1. TiF4/Si2H6 thermal ALD process for TiSi2 on Si-terminated TiSi2(111) (C54 phase), doses: 10 Pa for 2 s then 100 Pa for 10 s, with 5 s purges: a mean-field microkinetic model on optB88-vdW//rev-vdW-DF2 (worse than guessing on published processes) (remark: this model missed its lab check; some by-products' volatility is assumed; saturation is unsure, as dense layers rebuild the surface; no growth of TiSi2; that may be false, as this functional puts deposition too far uphill; not yet steady) net growth per cycle (GPC) of Si at 100 °C 0.00 atoms/nm², net growth per cycle (GPC) of Ti at 100 °C 0.00 atoms/nm²